According to r2SCAN+rVV10, MnNi4Ge (manganese nickel germanide) (space group F-43m, cubic) has a magnetic moment of 1.0 μ_B/atom. According to r2SCAN+rVV10, PtS2Br6 (space group P-1) has a magnetic moment of 0.0 μ_B/atom. According to DFT-PBE, zinc blende lithium iodide has a magnetic moment of 0.0 μ_B/atom. According to DFT-r2SCAN, Sc2Pt2In (space group P4/mbm) has a magnetic moment of 0.0 μ_B/atom.